| compound | symmetry | method | remark | mixing energy relative to SrRuO3 and SrTiO3 in the I4/mcm structure [meV atom⁻¹] |
|---|---|---|---|---|
| tetragonal Sr2TiRuO6 | I4/m | DFT (PBEsol) | doubtful: it includes the strain energy of another functional's geometry | -25.12 |